First-principles data

CaIr2Zn4 in I4/mmm; PBEsol; density of electronic states g(E) within roughly 0.4 eV on either side of the Fermi level: 0.548 states/eV per atom